Calculated properties

silylation channel of the gas-phase CoCl<sub>2</sub> + SiH<sub>2</sub>Cl<sub>2</sub> reaction leading to Co(SiHCl<sub>2</sub>)Cl + HCl
functional: ωB97M-V//ωB97X-D3(BJ)
remark: not checked against measurements; the saddle lies below the separated products
enthalpy of activation at 298 K relative to the separated reactants on the quartet path: 125.0 kJ/mol

the gas-phase ligand exchange AlH2(C2H5) + SiH4 → AlH3 + SiH3CH2CH3
functional: r2SCAN-D4//ωB97X-D3(BJ)
remark: not checked against measurements
ΔH‡ (298 K, singlet path, vs. separated reactants): 70.1 kJ/mol

gas-phase protolysis Pt(CH3)(NH2)2Cp + NH3 → Pt(NH2)3Cp + CH4
functional: r2SCAN-D4//ωB97X-D3(BJ)
remark: the same calculation in ωB97M-V missed its lab check on activation energies
ΔH‡ (298 K, singlet path, vs. separated reactants): 148.4 kJ/mol

the gas-phase ligand exchange WOF4 + SiH2I2 → WOF3I + SiH2FI
functional: CCSD(T)//ωB97X-D3(BJ)
remark: not checked against measurements; its basis overbinds saddles with such heavy atoms, so the barrier is probably too low
ΔH‡ (298 K, singlet path, vs. separated reactants): 46.4 kJ/mol

WBr5 + SiH2Cl2 → WBr4Cl + SiH2BrCl (gas-phase ligand exchange)
functional: ωB97M-V//ωB97X-D3(BJ)
remark: not checked against measurements; strong spin-orbit coupling is left out
enthalpy barrier at 298 K with respect to the free reactants on the doublet potential energy surface: 63.9 kJ/mol

gas-phase proton-transfer reaction Ti(CH<sub>3</sub>O)<sub>2</sub>Cl<sub>2</sub> + CH<sub>3</sub>OH → Ti(CH<sub>3</sub>O)<sub>3</sub>Cl + HCl
functional: PW6B95-D3(BJ)//ωB97X-D3(BJ)
remark: the same calculation in ωB97M-V missed its lab check on activation energies; the saddle lies below the separated products
ΔH‡ (298 K, singlet path, vs. separated reactants): 12.2 kJ/mol

gas-phase proton-transfer reaction GeClI<sub>3</sub> + HI → GeI<sub>4</sub> + HCl
functional: CCSD(T)//ωB97X-D3(BJ)
remark: the same calculation in ωB97M-V missed its lab check on activation energies; its basis overbinds saddles with such heavy atoms, so the barrier is probably too low
ΔH‡ (298 K, singlet path, vs. separated reactants): 144.0 kJ/mol

gas-phase ligand exchange Cu(acac)2 + Al(CH3)3 → Cu(acac)(CH3) + Al(acac)(CH3)2, acac: acetylacetonate
functional: ωB97M-V//ωB97X-D3(BJ)
remark: not checked against measurements
enthalpy barrier at 298 K with respect to the free reactants on the doublet potential energy surface: -10.8 kJ/mol

protolysis of Rh(MeCp)(C6H8) with CH<sub>3</sub>SH in the gas phase, yielding Rh(CH<sub>3</sub>S)(C6H8) + MeCpH, MeCpH: 1-methylcyclopentadiene, chd: 1,3-cyclohexadiene
functional: PBE0-D3(BJ)//ωB97X-D3(BJ)
remark: the same calculation in ωB97M-V missed its lab check on activation energies; the saddle lies below the separated products; part of the path wasn't followed, so the barrier may be higher
ΔH‡ (298 K, singlet path, vs. separated reactants): 64.5 kJ/mol

formation of MoCl<sub>3</sub> and SiCl<sub>4</sub> from MoCl<sub>4</sub> and SiCl<sub>3</sub> via gas-phase abstraction
functional: PBE0-D3(BJ)//ωB97X-D3(BJ)
remark: the same calculation in ωB97M-V missed its lab check on activation energies
enthalpy of activation at 298 K relative to the separated reactants on the quartet path: -18.0 kJ/mol

gas-phase proton-transfer reaction VOCl<sub>3</sub> + N<sub>2</sub>H<sub>4</sub> → VO(NH<sub>2</sub>NH)Cl<sub>2</sub> + HCl
functional: PBE0-D3(BJ)//ωB97X-D3(BJ)
remark: the same calculation in ωB97M-V missed its lab check on activation energies; the saddle lies below the separated products
ΔH‡ (298 K, singlet path, vs. separated reactants): -26.4 kJ/mol

silylation channel of the gas-phase NbCl<sub>5</sub> + Si<sub>2</sub>Cl<sub>6</sub> reaction leading to Nb(SiCl<sub>3</sub>)Cl<sub>4</sub> + SiCl<sub>4</sub>
functional: PBE0-D3(BJ)//ωB97X-D3(BJ)
remark: not checked against measurements
ΔH‡ (298 K, singlet path, vs. separated reactants): 157.0 kJ/mol

gas-phase addition MoO2(acac)2 + Si2H6 → MoO(SiH3O)(SiH3)(acac)2, acac: acetylacetonate
functional: PBE0-D3(BJ)//ωB97X-D3(BJ)
remark: not checked against measurements; a lower saddle may exist
ΔH‡ (298 K, singlet path, vs. separated reactants): 155.4 kJ/mol

gas-phase proton-transfer reaction Sn(OH)Cl<sub>3</sub> + H<sub>2</sub>O → Sn(OH)<sub>2</sub>Cl<sub>2</sub> + HCl
functional: PBE0-D3(BJ)//ωB97X-D3(BJ)
remark: the same calculation in ωB97M-V missed its lab check on activation energies; the saddle lies below the separated products
ΔH‡ (298 K, singlet path, vs. separated reactants): 41.7 kJ/mol

gas-phase protolysis RuCp2 + HBr → RuCpBr + CpH
functional: r2SCAN-D4//ωB97X-D3(BJ)
remark: the same calculation in ωB97M-V missed its lab check on activation energies; the saddle lies below the separated products
ΔH‡ (298 K, singlet path, vs. separated reactants): 109.4 kJ/mol

gas-phase proton-transfer reaction RuH(O)F<sub>3</sub> + H<sub>2</sub> → RuH<sub>2</sub>(O)F<sub>2</sub> + HF
functional: ωB97M-V//ωB97X-D3(BJ)
remark: this method missed its lab check on activation energies; a species has a lower, rearranged form
ΔH‡ (298 K, singlet path, vs. separated reactants): 106.6 kJ/mol